Calculations on Na4BaP2 (R-3m, #166) with PET-MAD-S 1.6 (machine-learned potential) yield a shear modulus (Hill average) of 20.74 GPa, a Young's modulus (Hill average) of 50.89 GPa, an elastic constant C11 of 67.86 GPa, an elastic constant C12 of 22.14 GPa, an elastic constant C13 of 11.87 GPa and an elastic constant C33 of 55.28 GPa.
With HISS, we obtain for Cd3S2Te (Imm2, #44) a calculated band gap of 1.75 eV.
With GW (G0W0@r2SCAN), we obtain for HgGa4As4Se (R3m, #160) (remark: doubtful: the k-mesh, or the interpolation on it, may be too coarse) a calculated smallest direct gap of 1.075 eV.
Calculations on CdBi4Sb4Se (R3m) (on the lattice of CdIn4Sb4Se) with vdW-DF3-opt2 yield a density of states within about 0.2 eV of the Fermi level of 0.522 states/eV per atom.
With DFT (PBEsol), we obtain for AuGaTe2 (P1, #1) an energy of formation of -0.15 eV per atom.
Calculations on Rh2Cu3 (R-3m) (+1.5% biaxial strain in the (0001) plane) with optB88-vdW yield a density of states within about 0.2 eV of the Fermi level of 0.926 states/eV per atom.
Calculations on ZrMo3CN3 (P3m1) with SevenNet-l3i5 (machine-learned potential) yield a volume of 10.8 Å³ per atom.
With PET-MAD-S 1.6+D3(BJ) (machine-learned potential), we obtain for B2ClBr5 (Pm, #6) (remark: without LO-TO splitting) a top optical phonon of 879 cm⁻¹.
With M06-SX, we obtain for YRu2RhB2 (Cmmm, #65) a calculated band gap of 0.00 eV.
With r2SCAN+D4, we obtain for In3Al3Sb2As4 (P3m1, #156) (pressure: 4 GPa) a volume of 26.0 Å³ per atom.
Calculations on Cu2ZrP2 (P-3m1, #164) (+4.5% strain along [0001], no Poisson relaxation) with DFT (r2SCAN) yield a lowest optical phonon at the zone centre (negative if imaginary) of 101.9 cm⁻¹.
Calculations on Mg5Se2Te3 (I-4m2) with r2SCAN+D4 yield a volume of 30.3 Å³ per atom.
Calculations on Sr4GeTeI2 (P2/m) with DFT (PBEsol) yield a lowest optical phonon at the zone centre (negative if imaginary) of 37.89 cm⁻¹.
Calculations on Li2HgSiSe2Te2 (Fmm2, #42) (+1.2% [010]/[100] shear strain) with PET-MAD-S 1.6 (machine-learned potential) yield a lowest optical phonon at the zone centre (negative if imaginary) of 27.25 cm⁻¹.
With vdW-DF-cx, we obtain for MnPtO4 (P-1, #2) a net moment of 0.00 μB per atom.
Calculations on TiAlC2 (P4/mmm, #123) with PET-OMAD-S (machine-learned potential) (remark: without LO-TO splitting) yield a top optical phonon of 657 cm⁻¹.